NbMo₂TaS₈ (space group P6̄m2, #187) was studied in r²SCAN+D3(BJ), where its calculated band gap equals 0.0 eV. Within rev-vdW-DF2, AgBiNCl (space group R3m, #160) is found to have a density of 7.756 g/cm³, a mean distance to the nearest neighbour of 2.521 Å, a lattice constant a of 3.637 Å, a lattice constant c of 20.54 Å and a mean distance from the Ag site to its 6 nearest neighbours of 2.700 Å.